First-principles data

According to r2SCAN+U+rVV10, triclinic C4H8CoO7 [P-1, No. 2] has a hole mass (at 5° from [110]) of 12 m_e.

At the r2SCAN+U level, Mg14MnTiO16 [Pmmm] shows a hole mass (along b) of 10 m_e and a hole mass (along a) of 28 m_e.

At the r2SCAN meta-GGA level, tetragonal AlZnBS4 [I-4, No. 82] shows a hole mass (in the ab plane) of 1.3 m_e and a hole mass (along c) of 2.0 m_e.

According to r2SCAN+rVV10, monoclinic C14H20N2O2 [P2_1/c, No. 14] has a hole mass (at 3° from a) of 26 m_e.

According to r2SCAN meta-GGA, PbBe2(PO4)2 [P21/c] has a hole mass (along b) of 5.3 m_e, a hole mass (at 3° from [101]) of 7.5 m_e and a hole mass (at 6° from [10−1]) of 25 m_e.

At the r2SCAN meta-GGA level, orthorhombic zinc metastannate (ZnSnO3) [Pnma, No. 62] shows a hole mass (along a) of 3.9 m_e, a hole mass (along b) of 4.0 m_e and a hole mass (along c) of 10 m_e.

According to r2SCAN+U, trigonal UNa2Cs3Cl9 [P-3m1, No. 164] has a hole mass (in the ab plane) of 20 m_e.

According to r2SCAN meta-GGA, Aurivillius-phase W2Bi2O9 [Pbcn, No. 60] has a hole mass (along a) of 2.0 m_e, a hole mass (along c) of 4.1 m_e and a hole mass (along b) of 4.3 m_e.

At the r2SCAN meta-GGA level, hexagonal WCoLa3O6S3 [P6_3/m, No. 176] shows a hole mass (along c) of 4.7 m_e.

According to r2SCAN meta-GGA, monoclinic ZnCu2GeTeS3 [Cm, No. 8] has a hole mass (along b) of 0.24 m_e, a hole mass (at 9° from the normal to the ab plane) of 1.1 m_e and a hole mass (at 9° from a) of 12 m_e.

According to r2SCAN meta-GGA, CaHf7O15 [P1] has a hole mass (along c) of 1.3 m_e, a hole mass (at 6° from [110]) of 3.3 m_e and a hole mass (at 4° from [1−10]) of 6.5 m_e.

According to r2SCAN+rVV10, CrO3 [Amm2] has a hole mass (along b) of 1.1 m_e, a hole mass (along c) of 2.6 m_e and a hole mass (along a) of 20 m_e.